{"compound": "Ga4Al2N3AsP2", "space_group": "R3", "method": "DFT-r2SCAN", "a [Å]": 6.072, "unit-cell edge length c [Å]": 17.61, "D_calc [g/cm3]": 4.535, "nearest-neighbor distance averaged over all atoms [Å]": 2.074, "minimum first-shell distance around Al [Å]": 2.033, "maximum first-shell Al–neighbour separation r_max [Å]": 2.048}
{"compound": "cubic NiLiNa2H6", "space_group": "Fm-3m, cubic", "system": "at 9 gigapascals", "method": "DFT-r2SCAN", "a [Å]": 6.683, "D_calc [g/cm3]": 2.618, "nearest-neighbor distance averaged over all atoms [Å]": 1.732, "minimum first-shell distance around Na [Å]": 2.366, "maximum first-shell Na–neighbour separation r_max [Å]": 2.366, "dilatation ΔV/V [%]": -13.98}